## LiMoF6 in Fm-3m
DFT (PBE) results
largest site-resolved magnetic moment: 0.53 Bohr magnetons
magnetization: 0.09 T
magnitude of the spin polarisation of the Fermi-level density of states: 100 %
energy change from FM to the most stable non-FM ordering: 13 meV per magnetic atom